r2SCAN+SOC run on HfAu2 (space group I4/mmm), P = 6 GPa finished: mean density of states in a window of roughly ±0.2 eV centred on EF = 0.457 states/eV per atom, average electron speed at the Fermi level = 3.068 10⁵ m/s
HSE06+D3(BJ) run on SnPt2STe4Se (space group Cm) finished: mean density of states in a window of roughly ±0.2 eV centred on EF = 0.097 states/eV per atom
r2SCAN+SOC run on YPtSn (space group F-43m) finished: mean density of states in a window of roughly ±0.2 eV centred on EF = 0.950 states/eV per atom
r2SCAN run on Ta7Mo (space group I4/mmm) finished: mean density of states in a window of roughly ±0.2 eV centred on EF = 1.152 states/eV per atom
PBEsol run on Zr4Pd5In (space group P4/mmm) finished: mean density of states in a window of roughly ±0.2 eV centred on EF = 0.943 states/eV per atom
OFR2 run on MnAu4Zn3 (space group I4/mmm) finished: mean density of states in a window of roughly ±0.2 eV centred on EF = 0.256 states/eV per atom, spin polarisation in the vicinity of the Fermi level = 0.06 %, largest local magnetic moment (spin contribution) = 3.902 Bohr magnetons
PBEsol run on Mn3Fe2Ni2 (space group Imm2), P = 15 GPa (remark: doubtful) finished: mean density of states in a window of roughly ±0.2 eV centred on EF = 1.198 states/eV per atom, spin polarisation in the vicinity of the Fermi level = 3.00 %, largest local magnetic moment (spin contribution) = 1.540 Bohr magnetons
r2SCAN run on Hf2S (space group P63/mmc) finished: mean density of states in a window of roughly ±0.2 eV centred on EF = 0.412 states/eV per atom